First-principles data

intermediate along the aqueous pathway breaking the Si-O bond of Si(OSiH3)(CH3)2-OSiH3 (cluster model for an organosilicate low-k dielectric) by H2F3⁻, 3 further explicit waters, etchant at 1 mol/L, associative path; at this point: adduct by ωB97M-V/SMD//B3LYP-D4 -> Wiberg index of the scissile Si–O bond to the leaving group 0.34, intrinsic atomic orbital (IAO) charge on the Si center 1.70 e, IAO charge on the leaving O -0.90 e, Si–F Wiberg index for the newly created bond 0.44
first transition state in the aqueous cleavage of the Si-O bond of Si(CH3)(OH)2-OH (a cluster model of a low-k organosilicate) by OH⁻, 3 further explicit waters, etchant at 1 mol/L, associative path; at this point: Si-O forms by ωB97M-V/SMD//B3LYP-D4 -> Wiberg index of the scissile Si–O bond to the leaving group 0.71, intrinsic atomic orbital (IAO) charge on the Si center 1.80 e, IAO charge on the leaving O -0.93 e, forming-bond Si–O Wiberg index 0.20
second intermediate in the aqueous cleavage of the Si-O bond of SiF3-OSiH3 (a cluster model of SiO2) by NH2OH (by its O), 3 further explicit waters, etchant at 1 mol/L, associative path; at this point: adduct by ωB97M-V/SMD//B3LYP-D4 -> Wiberg index of the scissile Si–O bond to the leaving group 0.67, intrinsic atomic orbital (IAO) charge on the Si center 2.00 e, IAO charge on the leaving O -1.01 e
intermediate in the aqueous cleavage of the Si-O bond of Si(OH)F2-OSi(OH)3 (a cluster model of SiO2) by water (helped by NH3), 3 further explicit waters, etchant at 1 mol/L, associative path; at this point: adduct by ωB97M-V/SMD//B3LYP-D4 -> Wiberg index of the scissile Si–O bond to the leaving group 0.67, intrinsic atomic orbital (IAO) charge on the Si center 1.95 e, IAO charge on the leaving O -1.03 e
first transition state for Si–O bond cleavage in Si(OH)3-OSiH3 (SiO2 cluster model) by H3PO4 in water, 4 further explicit waters, etchant at 1 mol/L, associative path; at this point: Si-O forms and H transfer by ωB97M-V/SMD//B3LYP-D4 -> Wiberg index of the scissile Si–O bond to the leaving group 0.66, intrinsic atomic orbital (IAO) charge on the Si center 1.90 e, IAO charge on the leaving O -1.03 e, forming-bond Si–O Wiberg index 0.22
initial intermediate of aqueous cleavage of the Si-O bond in Si(OH)3-OSi(OH)2F, a cluster model for SiO2, by HF together with H3O⁺, 3 further explicit waters, etchant at 1 mol/L, its parts already together, associative path; at this point: adduct by ωB97M-V/SMD//B3LYP-D4 -> Wiberg index of the scissile Si–O bond to the leaving group 0.66, intrinsic atomic orbital (IAO) charge on the Si center 1.95 e, IAO charge on the leaving O -1.02 e, Si–F Wiberg index for the newly created bond 0.51
fourth transition state in the aqueous cleavage of the Si-O bond of Si(NH2)3-OSiH3 (a cluster model of silicon oxynitride) by H3PO4 with H3O⁺, 3 further explicit waters, etchant at 1 mol/L, its parts already together, associative path; at this point: Si-O breaks and H transfer by ωB97M-V/SMD//B3LYP-D4 -> Wiberg index of the scissile Si–O bond to the leaving group 0.14, intrinsic atomic orbital (IAO) charge on the Si center 1.80 e, IAO charge on the leaving O -0.88 e
first intermediate in the aqueous cleavage of the Si-O bond of Si(OSiH3)2(CH3)-OSiH3 (a cluster model of a low-k organosilicate) by HF with H3O⁺, 3 further explicit waters, etchant at 1 mol/L, its parts already together, associative path; at this point: adduct by ωB97M-V/SMD//B3LYP-D4 -> Wiberg index of the scissile Si–O bond to the leaving group 0.49, intrinsic atomic orbital (IAO) charge on the Si center 1.78 e, IAO charge on the leaving O -0.97 e, Si–F Wiberg index for the newly created bond 0.36